## a regular Al-O bond near the interface of amorphous Al2O3 on amorphous SiO2, 0.6 Å into the amorphous Al2O3 from interface 1, total charge 0, reaction: among the atoms of Al-O + HF, a step that breaks Al-O, Al-O, Al-F and O-H and forms Al-F, Al-F, O-H and O-H
r²SCAN results
remark: one path at one site in one model; a more direct path may be much lower; only H's modes are counted; not checked against measurements
ΔE_ZPE‡ (forward, H): -0.031 eV
zero-point energy correction to the forward activation energy, with deuterium: -0.022 eV
ZPE(transition state) − ZPE(final state) for hydrogen: 0.004 eV
zero-point energy correction to the reverse barrier for deuterium: 0.003 eV
ΔZPE of reaction for H: -0.035 eV
zero-point energy contribution to ΔE of reaction, with deuterium: -0.025 eV

## MoO2Cl2* → MoOCl2* + O* on Cl-precovered, Si-terminated tetragonal MoSi2(112) (4.8 Cl/nm²), 1.24 nm² of surface per periodic cell
rev-vdW-DF2 results
remark: the saddle has no imaginary mode on a rigid slab; the surface itself rearranges; the layer rearranges into a higher form than its reference, and a lower one may exist
ZPE correction to E_a,fwd: -0.02 eV

## a Si dangling bond (backed by three Si) near the interface of HfO2 on Si(001), 0.7 Å into the Si from interface 2, the lower (001) face of Si against HfO2, total charge 0, reaction: Si-H + H2O → Si-OH + H2
r²SCAN results
remark: one path at one site in one model; an end point may not be fully relaxed; more than one step, with one saddle converged; the path dips below its end; only H's modes are counted, with one too many at the saddle; not checked against measurements
ΔE_ZPE‡ (forward, H): -0.010 eV
zero-point energy correction to the forward activation energy, with deuterium: -0.007 eV
ZPE(transition state) − ZPE(final state) for hydrogen: 0.154 eV
zero-point energy correction to the reverse barrier for deuterium: 0.109 eV
ΔZPE of reaction for H: -0.164 eV
zero-point energy contribution to ΔE of reaction, with deuterium: -0.116 eV

## regular arsenic-arsenic bond near the interface of Al2O3 with the arsenic-terminated (001) face of GaAs, 1.0 Å into the GaAs from interface 1, the upper As-terminated (001) face of GaAs against Al2O3, total charge 0, reaction: As-As + NH3 → As-NH2 + H-As
r²SCAN results
remark: one path at one site in one model; the products have a lower arrangement; only H's modes are counted, with one too many at the saddle; not checked against measurements
ΔE_ZPE‡ (forward, H): -0.124 eV
zero-point energy correction to the forward activation energy, with deuterium: -0.088 eV
ZPE(transition state) − ZPE(final state) for hydrogen: 0.000 eV
zero-point energy correction to the reverse barrier for deuterium: 0.000 eV
ΔZPE of reaction for H: -0.124 eV
zero-point energy contribution to ΔE of reaction, with deuterium: -0.088 eV

## a Si dangling bond (backed by three N) near the interface of Si3N4 on the polar faces of Al0.25Ga0.75N, 1.0 Å into the amorphous Si3N4 from interface 2, the N face, (000-1), of Al0.25Ga0.75N against Si3N4, total charge 0, reaction: Si-H + H2O → Si-OH + H2
r²SCAN results
remark: one path at one site in one model; only H's modes are counted; not checked against measurements
ΔE_ZPE‡ (forward, H): -0.168 eV
zero-point energy correction to the forward activation energy, with deuterium: -0.119 eV
ZPE(transition state) − ZPE(final state) for hydrogen: -0.044 eV
zero-point energy correction to the reverse barrier for deuterium: -0.031 eV
ΔZPE of reaction for H: -0.123 eV
zero-point energy contribution to ΔE of reaction, with deuterium: -0.087 eV

## a regular La-O bond near the interface of amorphous La2O3 on amorphous HfO2, 0.9 Å into the amorphous HfO2 from interface 1, total charge 0, reaction: La-O + H2 → La-H + H-O
r²SCAN results
remark: one path at one site in one model; the H2 is bound to the site; only H's modes are counted, with one too many at the saddle; not checked against measurements
ΔE_ZPE‡ (forward, H): -0.022 eV
zero-point energy correction to the forward activation energy, with deuterium: -0.016 eV
ZPE(transition state) − ZPE(final state) for hydrogen: -0.076 eV
zero-point energy correction to the reverse barrier for deuterium: -0.054 eV
ΔZPE of reaction for H: 0.054 eV
zero-point energy contribution to ΔE of reaction, with deuterium: 0.038 eV

## O vacancy near the o-HfO2(100)/a-SiO2 interface, 0.3 Å into the orthorhombic HfO2 from interface 1, total charge +2, reaction: H in the O vacancy + H on a nearby anion → the vacancy + H2
r²SCAN results
remark: one path at one site in one model; an end point may not be fully relaxed; more than one step, with one saddle converged; the path dips below its end; only H's modes are counted, with one too many at the saddle; not checked against measurements
ΔE_ZPE‡ (forward, H): -0.016 eV
zero-point energy correction to the forward activation energy, with deuterium: -0.012 eV
ZPE(transition state) − ZPE(final state) for hydrogen: 0.107 eV
zero-point energy correction to the reverse barrier for deuterium: 0.075 eV
ΔZPE of reaction for H: -0.123 eV
zero-point energy contribution to ΔE of reaction, with deuterium: -0.087 eV

## a Ga dangling bond (backed by three N) near the interface of HfO2 on GaN(0001), 0.7 Å into the GaN from interface 1, the Ga face, (0001), of GaN against HfO2, total charge 0, reaction: Ga-H + H2O → Ga-OH + H2
r²SCAN results
remark: one path at one site in one model; only H's modes are counted, with one too many at the saddle; not checked against measurements
ΔE_ZPE‡ (forward, H): -0.125 eV
zero-point energy correction to the forward activation energy, with deuterium: -0.088 eV
ZPE(transition state) − ZPE(final state) for hydrogen: -0.020 eV
zero-point energy correction to the reverse barrier for deuterium: -0.014 eV
ΔZPE of reaction for H: -0.105 eV
zero-point energy contribution to ΔE of reaction, with deuterium: -0.074 eV

## near-interface V_O for SiO2 on the polar c-plane faces of 4H-SiC, 3.5 Å into the amorphous SiO2 from interface 1, the Si face, (0001), of 4H-SiC against SiO2, total charge +1, reaction: Si-H-Si → Si-Si + H on a nearby anion
r²SCAN results
remark: one path at one site in one model; the products have a lower arrangement; only H's modes are counted; not checked against measurements
ΔE_ZPE‡ (forward, H): -0.059 eV
zero-point energy correction to the forward activation energy, with deuterium: -0.042 eV
ZPE(transition state) − ZPE(final state) for hydrogen: -0.151 eV
zero-point energy correction to the reverse barrier for deuterium: -0.107 eV
ΔZPE of reaction for H: 0.091 eV
zero-point energy contribution to ΔE of reaction, with deuterium: 0.065 eV

## Si dangling bond (backed by one Ge, one O and one Si) near the interface of HfO2/SiO2 on Si0.5Ge0.5(001) strained to Si, 0.7 Å into the Si0.5Ge0.5 from interface 1, the upper (001) face of Si0.5Ge0.5 against SiO2, total charge 0, reaction: Si• + NH3 → Si-NH2 + H
r²SCAN results
remark: one path at one site in one model; the released atom ends up bonded, not free; only H's modes are counted; not checked against measurements
ΔE_ZPE‡ (forward, H): -0.265 eV
zero-point energy correction to the forward activation energy, with deuterium: -0.188 eV
ZPE(transition state) − ZPE(final state) for hydrogen: -0.160 eV
zero-point energy correction to the reverse barrier for deuterium: -0.113 eV
ΔZPE of reaction for H: -0.105 eV
zero-point energy contribution to ΔE of reaction, with deuterium: -0.074 eV